formula; method; unit-cell parameter a [angstrom]; lattice parameter c [angstrom]; experiment
phenacite-type Li2MoO4; GGA-PBEsol; 14.331; 9.551; a = 14.24 Å